According to r2SCAN+rVV10 and r2SCAN, monoclinic ZrSe3 [P21/m, monoclinic] has a position of the strongest Raman peak of 302 cm^-1, a percent area of the most intense Raman band of 47, a scattering efficiency per unit path length and solid angle of the strongest Raman peak of 40000 ×10⁻⁹ per cm per sr, a summed Raman efficiency ΣS_i (all peaks) of 85000 ×10⁻⁹ per cm per sr and a mean optical dielectric constant of 9.30.
At the r2SCAN+rVV10 and r2SCAN level, orthorhombic MgZnSe2 [Pmn21, orthorhombic] shows a position of the strongest Raman peak of 81 cm^-1, a percent area of the most intense Raman band of 26, a scattering efficiency per unit path length and solid angle of the strongest Raman peak of 22 ×10⁻⁹ per cm per sr, a summed Raman efficiency ΣS_i (all peaks) of 85 ×10⁻⁹ per cm per sr and a mean optical dielectric constant of 5.19.
According to r2SCAN meta-GGA, triclinic Ca2V2O7 [P-1, triclinic] has a position of the strongest Raman peak of 945 cm^-1, a percent area of the most intense Raman band of 17, a scattering efficiency per unit path length and solid angle of the strongest Raman peak of 190 ×10⁻⁹ per cm per sr, a summed Raman efficiency ΣS_i (all peaks) of 1100 ×10⁻⁹ per cm per sr and a mean optical dielectric constant of 3.78.
According to r2SCAN meta-GGA, stannite-type CuZn2InS4 has a position of the strongest Raman peak of 292 cm^-1, a percent area of the most intense Raman band of 47, a scattering efficiency per unit path length and solid angle of the strongest Raman peak of 3200 ×10⁻⁹ per cm per sr, a summed Raman efficiency ΣS_i (all peaks) of 6800 ×10⁻⁹ per cm per sr and a mean optical dielectric constant of 6.57.
According to r2SCAN meta-GGA, rhombohedral Ba3LaIrO6 [R-3c, rhombohedral] has a position of the strongest Raman peak of 443 cm^-1, a percent area of the most intense Raman band of 36, a scattering efficiency per unit path length and solid angle of the strongest Raman peak of 320 ×10⁻⁹ per cm per sr, a summed Raman efficiency ΣS_i (all peaks) of 910 ×10⁻⁹ per cm per sr and a mean optical dielectric constant of 4.84.
At the r2SCAN meta-GGA level, monoclinic Cu2ZnSiTe2Se2 [C2, monoclinic] shows a position of the strongest Raman peak of 179 cm^-1, a percent area of the most intense Raman band of 27, a scattering efficiency per unit path length and solid angle of the strongest Raman peak of 8600 ×10⁻⁹ per cm per sr, a summed Raman efficiency ΣS_i (all peaks) of 32000 ×10⁻⁹ per cm per sr and a mean optical dielectric constant of 9.77.
At the r2SCAN meta-GGA level, AgZn2GaO4 [I-42m] shows a position of the strongest Raman peak of 652 cm^-1, a percent area of the most intense Raman band of 45, a scattering efficiency per unit path length and solid angle of the strongest Raman peak of 640 ×10⁻⁹ per cm per sr, a summed Raman efficiency ΣS_i (all peaks) of 1400 ×10⁻⁹ per cm per sr and a mean optical dielectric constant of 4.93.
At the r2SCAN meta-GGA level, CaFe2O4-type CaGa2O4 shows a position of the strongest Raman peak of 636 cm^-1, a percent area of the most intense Raman band of 25, a scattering efficiency per unit path length and solid angle of the strongest Raman peak of 21 ×10⁻⁹ per cm per sr, a summed Raman efficiency ΣS_i (all peaks) of 83 ×10⁻⁹ per cm per sr and a mean optical dielectric constant of 3.96.
At the r2SCAN+rVV10 and r2SCAN level, tetragonal TmAgTe2 [P-421m, tetragonal] shows a position of the strongest Raman peak of 130 cm^-1, a percent area of the most intense Raman band of 36, a scattering efficiency per unit path length and solid angle of the strongest Raman peak of 1600 ×10⁻⁹ per cm per sr, a summed Raman efficiency ΣS_i (all peaks) of 4600 ×10⁻⁹ per cm per sr and a mean optical dielectric constant of 9.86.
At the r2SCAN meta-GGA level, SrY2O4 [Pnma] shows a position of the strongest Raman peak of 411 cm^-1, a percent area of the most intense Raman band of 12, a scattering efficiency per unit path length and solid angle of the strongest Raman peak of 23 ×10⁻⁹ per cm per sr, a summed Raman efficiency ΣS_i (all peaks) of 190 ×10⁻⁹ per cm per sr and a mean optical dielectric constant of 3.85.
According to r2SCAN meta-GGA, Ruddlesden–Popper Ba3Sn2O7 has a position of the strongest Raman peak of 550 cm^-1, a percent area of the most intense Raman band of 49, a scattering efficiency per unit path length and solid angle of the strongest Raman peak of 110 ×10⁻⁹ per cm per sr, a summed Raman efficiency ΣS_i (all peaks) of 230 ×10⁻⁹ per cm per sr and a mean optical dielectric constant of 4.12.
According to r2SCAN+rVV10 and r2SCAN, tetragonal CdBe4Te5 [I-4m2, tetragonal] has a position of the strongest Raman peak of 438 cm^-1, a percent area of the most intense Raman band of 23, a scattering efficiency per unit path length and solid angle of the strongest Raman peak of 370 ×10⁻⁹ per cm per sr, a summed Raman efficiency ΣS_i (all peaks) of 1600 ×10⁻⁹ per cm per sr and a mean optical dielectric constant of 7.10.
At the r2SCAN+rVV10 and r2SCAN level, rhombohedral InTe [R3m, rhombohedral] shows a position of the strongest Raman peak of 91 cm^-1, a percent area of the most intense Raman band of 94, a scattering efficiency per unit path length and solid angle of the strongest Raman peak of 22000 ×10⁻⁹ per cm per sr, a summed Raman efficiency ΣS_i (all peaks) of 24000 ×10⁻⁹ per cm per sr and a mean optical dielectric constant of 8.56.
According to r2SCAN meta-GGA, monoclinic Li(H2SeO3)(HSeO3) [Pc, monoclinic] has a position of the strongest Raman peak of 804 cm^-1, a percent area of the most intense Raman band of 13, a scattering efficiency per unit path length and solid angle of the strongest Raman peak of 130 ×10⁻⁹ per cm per sr, a summed Raman efficiency ΣS_i (all peaks) of 970 ×10⁻⁹ per cm per sr and a mean optical dielectric constant of 2.97.
At the r2SCAN meta-GGA level, monoclinic LiSr2ReN4 [P21/m, monoclinic] shows a position of the strongest Raman peak of 971 cm^-1, a percent area of the most intense Raman band of 32, a scattering efficiency per unit path length and solid angle of the strongest Raman peak of 550 ×10⁻⁹ per cm per sr, a summed Raman efficiency ΣS_i (all peaks) of 1700 ×10⁻⁹ per cm per sr and a mean optical dielectric constant of 4.87.
According to r2SCAN+rVV10 and r2SCAN, monoclinic CaSb2F8 [C2/m, monoclinic] has a position of the strongest Raman peak of 477 cm^-1, a percent area of the most intense Raman band of 24, a scattering efficiency per unit path length and solid angle of the strongest Raman peak of 69 ×10⁻⁹ per cm per sr, a summed Raman efficiency ΣS_i (all peaks) of 290 ×10⁻⁹ per cm per sr and a mean optical dielectric constant of 2.58.
According to r2SCAN meta-GGA, monoclinic ZrTi2O6 [Cm, monoclinic] has a position of the strongest Raman peak of 194 cm^-1, a percent area of the most intense Raman band of 18, a scattering efficiency per unit path length and solid angle of the strongest Raman peak of 480 ×10⁻⁹ per cm per sr, a summed Raman efficiency ΣS_i (all peaks) of 2700 ×10⁻⁹ per cm per sr and a mean optical dielectric constant of 5.39.
According to r2SCAN meta-GGA, tetragonal BaPr2ZnS5 [I4/mcm, tetragonal] has a position of the strongest Raman peak of 117 cm^-1, a percent area of the most intense Raman band of 24, a scattering efficiency per unit path length and solid angle of the strongest Raman peak of 160 ×10⁻⁹ per cm per sr, a summed Raman efficiency ΣS_i (all peaks) of 650 ×10⁻⁹ per cm per sr and a mean optical dielectric constant of 6.40.
According to r2SCAN+rVV10 and r2SCAN, MgZnTe2 [Pmn21] has a position of the strongest Raman peak of 62 cm^-1, a percent area of the most intense Raman band of 28, a scattering efficiency per unit path length and solid angle of the strongest Raman peak of 46 ×10⁻⁹ per cm per sr, a summed Raman efficiency ΣS_i (all peaks) of 170 ×10⁻⁹ per cm per sr and a mean optical dielectric constant of 6.21.
At the r2SCAN meta-GGA level, hexagonal AgAuAl2O4 [P-6m2, hexagonal] shows a position of the strongest Raman peak of 713 cm^-1, a percent area of the most intense Raman band of 82, a scattering efficiency per unit path length and solid angle of the strongest Raman peak of 610 ×10⁻⁹ per cm per sr, a summed Raman efficiency ΣS_i (all peaks) of 750 ×10⁻⁹ per cm per sr and a mean optical dielectric constant of 6.47.
According to r2SCAN meta-GGA, monoclinic Ag2Al2TeS3 [C2, monoclinic] has a position of the strongest Raman peak of 262 cm^-1, a percent area of the most intense Raman band of 40, a scattering efficiency per unit path length and solid angle of the strongest Raman peak of 740 ×10⁻⁹ per cm per sr, a summed Raman efficiency ΣS_i (all peaks) of 1900 ×10⁻⁹ per cm per sr and a mean optical dielectric constant of 5.89.
At the r2SCAN meta-GGA level, SrV2O6 [Pnma] shows a position of the strongest Raman peak of 178 cm^-1, a percent area of the most intense Raman band of 15, a scattering efficiency per unit path length and solid angle of the strongest Raman peak of 500 ×10⁻⁹ per cm per sr, a summed Raman efficiency ΣS_i (all peaks) of 3300 ×10⁻⁹ per cm per sr and a mean optical dielectric constant of 4.33.
According to r2SCAN meta-GGA, Ca2Pt3O8 [R-3m] has a position of the strongest Raman peak of 623 cm^-1, a percent area of the most intense Raman band of 35, a scattering efficiency per unit path length and solid angle of the strongest Raman peak of 490 ×10⁻⁹ per cm per sr, a summed Raman efficiency ΣS_i (all peaks) of 1400 ×10⁻⁹ per cm per sr and a mean optical dielectric constant of 5.20.
According to r2SCAN meta-GGA, cubic W3Mo [Fm-3m, cubic] has a position of the strongest Raman peak of 177 cm^-1.
At the r2SCAN+rVV10 and r2SCAN level, orthorhombic BaSrMgAsP [Cmc21, orthorhombic] shows a position of the strongest Raman peak of 96 cm^-1, a percent area of the most intense Raman band of 11, a scattering efficiency per unit path length and solid angle of the strongest Raman peak of 240 ×10⁻⁹ per cm per sr, a summed Raman efficiency ΣS_i (all peaks) of 2300 ×10⁻⁹ per cm per sr and a mean optical dielectric constant of 7.50.
At the r2SCAN meta-GGA level, Ga4GeS7 [Pc] shows a position of the strongest Raman peak of 268 cm^-1, a percent area of the most intense Raman band of 18, a scattering efficiency per unit path length and solid angle of the strongest Raman peak of 490 ×10⁻⁹ per cm per sr, a summed Raman efficiency ΣS_i (all peaks) of 2800 ×10⁻⁹ per cm per sr and a mean optical dielectric constant of 5.47.
At the r2SCAN meta-GGA level, orthorhombic LiVO2(TeO3) [P212121, orthorhombic] shows a position of the strongest Raman peak of 775 cm^-1, a percent area of the most intense Raman band of 13, a scattering efficiency per unit path length and solid angle of the strongest Raman peak of 680 ×10⁻⁹ per cm per sr, a summed Raman efficiency ΣS_i (all peaks) of 5200 ×10⁻⁹ per cm per sr and a mean optical dielectric constant of 4.39.
At the r2SCAN+rVV10 and r2SCAN level, MoTe2 [P-6m2] shows a position of the strongest Raman peak of 178 cm^-1, a percent area of the most intense Raman band of 91, a scattering efficiency per unit path length and solid angle of the strongest Raman peak of 7900 ×10⁻⁹ per cm per sr, a summed Raman efficiency ΣS_i (all peaks) of 8700 ×10⁻⁹ per cm per sr and a mean optical dielectric constant of 15.18. Measurements on MoTe2 (2H, P63/mmc) find an electronic permittivity of 8.4 (along c, from reflectance at 1.6 um, at liquid-nitrogen temperature).
According to r2SCAN+rVV10 and r2SCAN, PbSnTe2 [R3m] has a position of the strongest Raman peak of 72 cm^-1, a percent area of the most intense Raman band of 28, a scattering efficiency per unit path length and solid angle of the strongest Raman peak of 110000 ×10⁻⁹ per cm per sr, a summed Raman efficiency ΣS_i (all peaks) of 400000 ×10⁻⁹ per cm per sr and a mean optical dielectric constant of 19.91. As measured, Pb0.50Sn0.50Te (alloy, NaCl type, Fm-3m) has an electronic permittivity of 39.3 (4.5e+20 carriers per cm³, 300 K, p-type, Drude fit, infrared reflectivity).
At the r2SCAN+rVV10 and r2SCAN level, alpha-ZrNI [Pmmn] shows a position of the strongest Raman peak of 113 cm^-1, a percent area of the most intense Raman band of 39, a scattering efficiency per unit path length and solid angle of the strongest Raman peak of 920 ×10⁻⁹ per cm per sr, a summed Raman efficiency ΣS_i (all peaks) of 2300 ×10⁻⁹ per cm per sr and a mean optical dielectric constant of 5.96.
According to r2SCAN+rVV10 and r2SCAN, orthorhombic C6H12Cl2GeSe2 [Cmc21, orthorhombic] has a position of the strongest Raman peak of 144 cm^-1, a percent area of the most intense Raman band of 32, a scattering efficiency per unit path length and solid angle of the strongest Raman peak of 2000 ×10⁻⁹ per cm per sr, a summed Raman efficiency ΣS_i (all peaks) of 6300 ×10⁻⁹ per cm per sr and a mean optical dielectric constant of 3.68.
At the r2SCAN+rVV10 and r2SCAN level, monoclinic CaHPO3·H2O [P21/c, monoclinic] shows a position of the strongest Raman peak of 2495 cm^-1, a percent area of the most intense Raman band of 19, a scattering efficiency per unit path length and solid angle of the strongest Raman peak of 58 ×10⁻⁹ per cm per sr, a summed Raman efficiency ΣS_i (all peaks) of 300 ×10⁻⁹ per cm per sr and a mean optical dielectric constant of 2.57.